First-principles data

When Lu2TeO6 in P21/c is calculated with DD-r²SCANH with spin-orbit coupling, the DD-r2SCANH minimum direct gap minus fundamental gap is 0.00 eV.

We ran DD-r²SCANH with spin-orbit coupling on corundum-type In2O3 and found that its DD-r2SCANH minimum direct gap minus fundamental gap is 0.00 eV.

We ran DD-r²SCANH with spin-orbit coupling on RaHfO3 in Pm-3m and found that its DD-r2SCANH minimum direct gap minus fundamental gap is 0.00 eV.

When Li2TiO3 in C2/m is calculated with DD-r²SCANH, the DD-r2SCANH minimum direct gap minus fundamental gap is 0.06 eV.